Crystal  Symmetry  Method  Theoretical density [g/cm^3]  Cohesive energy Ec [eV per atom]  N(EF) [per eV per atom]
hexagonal AcInSi  P6̄m2, no. 187  DFT (r2SCAN)  7.39  4.08  0.315